rhombohedral copper scandium oxide
functional: DFT (r2SCAN)
closest Cu–O contact distance: 1.82 Å
closest Sc–O contact distance: 2.12 Å

In2TiO5 (Pnma)
functional: DFT (r2SCAN)
closest Ti–O contact distance: 1.81 Å
closest In–O contact distance: 2.12 Å

ordered GaAs0.875P0.125 (F-43m, No. 216)
functional: DFT (r2SCAN)
closest Ga–P contact distance: 2.40 Å
closest Ga–As contact distance: 2.44 Å

BaAu3In3 (Pmmn)
functional: DFT (r2SCAN)
closest Au–In contact distance: 2.76 Å
closest Ba–Au contact distance: 3.44 Å